{"compound": "monoclinic MnO2S2V", "space_group": "Pm", "system": "at a pressure of 8 GPa", "method": "PBEsol", "mean density of states in a window of roughly ±0.2 eV centred on E_F [states/eV per atom]": 0.586, "spin polarisation near the Fermi level [%]": -41.49, "largest on-site spin moment [μ_B]": 2.191}
{"compound": "Ir2GaSb", "space_group": "P-6m2", "method": "PBEsol", "mean density of states in a window of roughly ±0.2 eV centred on E_F [states/eV per atom]": 0.382, "mean magnitude of the group velocity on the Fermi surface [10⁵ m/s]": 7.593}
{"compound": "monoclinic NbS4Sn", "space_group": "P2/m", "system": "at a pressure of 1 GPa", "method": "LDA", "mean density of states in a window of roughly ±0.2 eV centred on E_F [states/eV per atom]": 0.433}
{"compound": "tetragonal Ge2Ni2Sr", "space_group": "I4/mmm", "method": "PBE", "mean density of states in a window of roughly ±0.2 eV centred on E_F [states/eV per atom]": 0.638}
{"compound": "Fe5Pt3", "space_group": "Cmmm", "system": "on the lattice of Fe5Co3", "method": "PBE", "mean density of states in a window of roughly ±0.2 eV centred on E_F [states/eV per atom]": 0.851, "spin polarisation near the Fermi level [%]": -20.78, "largest on-site spin moment [μ_B]": 2.568}
{"compound": "orthorhombic CoFeNiPd", "space_group": "Pmmm", "system": "uniaxially strained by +3% along [010], zero transverse strain", "method": "PBEsol", "mean density of states in a window of roughly ±0.2 eV centred on E_F [states/eV per atom]": 0.810, "spin polarisation near the Fermi level [%]": -62.71, "largest on-site spin moment [μ_B]": 2.941, "energy relative to the unstrained structure [meV atom⁻¹]": 8.400, "uniaxial stress (+ tensile, − compressive) [GPa]": 8.306}
{"compound": "rhombohedral antimony", "space_group": "R-3m", "system": "-1.5% uniaxial deformation along [1-100]", "method": "WC", "remark": "doubtful", "mean density of states in a window of roughly ±0.2 eV centred on E_F [states/eV per atom]": 0.079}
{"compound": "monoclinic HfNbSe4", "space_group": "P2/m", "system": "at a pressure of 3 GPa", "method": "AM05", "mean density of states in a window of roughly ±0.2 eV centred on E_F [states/eV per atom]": 0.420}
{"compound": "tetragonal Co3Fe4Ni", "space_group": "I4/mmm", "method": "PBEsol", "mean density of states in a window of roughly ±0.2 eV centred on E_F [states/eV per atom]": 1.037, "spin polarisation near the Fermi level [%]": -69.86, "largest on-site spin moment [μ_B]": 2.819}
{"compound": "rhombohedral Ag4As2Na", "space_group": "R-3m", "method": "r2SCAN+rVV10", "mean density of states in a window of roughly ±0.2 eV centred on E_F [states/eV per atom]": 0.289}
{"compound": "In5Sn", "space_group": "R32", "system": "-2% biaxial strain in the (0001) plane", "method": "PBEsol", "remark": "doubtful: the k-mesh, or the interpolation on it, may be too coarse", "mean density of states in a window of roughly ±0.2 eV centred on E_F [states/eV per atom]": 0.524}
{"compound": "L12 PtNi3", "space_group": "Pm-3m", "method": "PBE", "mean density of states in a window of roughly ±0.2 eV centred on E_F [states/eV per atom]": 1.634, "mean magnitude of the group velocity on the Fermi surface [10⁵ m/s]": 2.509, "spin polarisation near the Fermi level [%]": -67.34, "largest on-site spin moment [μ_B]": 0.719, "ħω_p (directional average) [eV]": 6.406, "ρ × λ (directional average) [10⁻¹⁶ Ω m²]": 4.990}